Q: What does HSE06 give for Se at the F position (Se$_{\mathrm{F}}$) in Cs$_3$SO$_4$F (No. 215) (1 in 4) (remark: doubtful: differences from other cells or methods may come from unequal k-meshes, smearings or other settings)?
A: The maximum local spin moment is 0.804 Bohr magnetons.

Task: estimate the r²SCAN result for Ti at the Sc position (Ti$_{\mathrm{Sc}}$) in GaIn$_2$Sc$_2$N$_5$ (No. 71) (1 in 6).
Answer: cell parameter a 3.165 Å, b 4.546 Å, lattice parameter c 15.91 Å, average bond length at the dopant site (6 nearest neighbors) 2.193 Å and atomic volume change ΔΩ/Ω$_0$ -0.749 %

Task: estimate the LDA result for RuTiSi (No. 62).
Answer: calculated energy gap 0.0 eV

Q: What does LDA give for a (10$\bar{1}$0)-oriented surface of Sn$_4$Pb$_2$S$_3$Se$_3$ (No. 164) (3.6 Å film)?
A: The VBM depth below vacuum is 4.7 eV.

Q: What does optB86b-vdW give for Si at the Co position (Si$_{\mathrm{Co}}$) in L12 Co$_3$Ta (No. 221) (1 in 24) (remark: doubtful: it includes the strain energy of another functional's geometry)?
A: The ΔE$_{sub}$ is -0.8 eV.

Task: estimate the HSE12s+SOC result for SnNiRhLaSb (No. 129).
Answer: calculated energy gap 0.0 eV

Task: estimate the HSE06 result for a (10$\bar{1}$0)-oriented surface of Zr$_3$Sc$_2$N$_4$ (No. 164) (11.1 Å film).
Answer: E$_{vac}$ − E$_F$ 3.4 eV

Q: What does optB88-vdW give for B at the C position (B$_{\mathrm{C}}$) (next to 2 Nb and 4 Zr) in NbZr$_3$C$_4$ (No. 65) (6.25% B)?
A: The mean density of states in a window of roughly ±0.4 eV centred on E$_F$ is 0.242 states/eV per atom.

Task: estimate the HSE06 result for Pb at the In position (Pb$_{\mathrm{In}}$) in HfIn$_2$SiO$_7$ (No. 8) (1 in 6).
Answer: ΔE$_{sub}$ 2.5 eV

Task: estimate the PBEsol result for In$_3$GaZn$_8$La$_3$ (No. 1) (close pair) (remark: doubtful: the reference from which the result counts may be unsound).
Answer: binding energy E$_b$ of the defect pair (negative for attraction) 0.061 eV

Task: estimate the r²SCAN result for a (010)-oriented surface of Cd$_2$Cs$_2$SPo$_2$ (No. 12) (11.8 Å film).
Answer: calculated energy gap 1.8 eV

Q: What does r²SCAN+SOC give for Nb substituting for Ta in Ti2TaSi6 (C222) (1 in 4) (remark: doubtful: it includes the strain energy of another functional's geometry)?
A: The ΔE$_{sub}$ is -0.2 eV.

Q: What does PBEsol give for a (110)-oriented surface of PtRhScY (No. 99) (4.7 Å film)?
A: The surface energy σ is 1.3 J/m^2.

Task: estimate the r²SCAN+rVV10 result for a (010)-oriented surface of V$_2$Co$_2$O$_7$ (No. 12) (4.2 Å film).
Answer: maximum local spin moment 2.489 Bohr magnetons

Q: What does BEEF-vdW give for the (11-20) surface of La2IrAg (R-3m) (12.6 Å film)?
A: The mean density of states in a window of roughly ±0.2 eV centred on E$_F$ is 0.615 states/eV per atom.

Task: estimate the PET-OMat-S (machine-learned potential) result for Cu2B2S2TeSe (C2).
Answer: cell volume per atom 17 Å^3/atom

Q: What does r²SCAN+SOC give for a (110)-oriented surface of ordered W$_{0.5}$Mo$_{0.5}$Ge$_2$ (No. 123) (9.3 Å film)?
A: The E$_{vac}$ − E$_F$ is 4.4 eV.

Q: What does optB86b-vdW give for InCdAg$_2$La (No. 123) (remark: doubtful: it includes the strain energy of another functional's geometry)?
A: The formation energy from the elements is -0.2 eV/atom.

Q: What does HSE06 give for a neutral Ti vacancy (next to 12 Ti) in Ti4Zn (I4/mmm) (25-atom cell, Ti-rich) (remark: doubtful: it includes the strain energy of another functional's geometry)?
A: The defect formation energy is 2.4 eV.

Q: What does HSE06 give for a (100)-oriented surface of MnCaSb$_2$ (No. 129) (4.3 Å film) (remark: not the ground state; doubtful: it includes the strain energy of another functional's geometry)?
A: The surface energy σ is 0.5 J/m^2.

Q: What does PET-OMAD-S (machine-learned potential) give for Al$_4$RuMo (No. 65)?
A: The minimum optical phonon frequency ω$_{min}$ at the Γ point (imaginary modes negative) is 60.17 cm^-1.

Task: estimate the PBEsol result for As substituting for Bi in Pd2BiTe3 (P-3m1) (1 in 6).
Answer: mean density of states in a window of roughly ±0.4 eV centred on E$_F$ 0.470 states/eV per atom

Task: estimate the r²SCAN result for a (010)-oriented surface of Sc$_2$Sr$_2$O$_5$ (No. 12) (8.2 Å film).
Answer: VBM depth below vacuum 4.4 eV

Q: What does PET-MAD-S 1.6 (machine-learned potential) give for LaAg2Al2 (P4/nmm)?
A: The cell volume per atom is 21 Å^3/atom.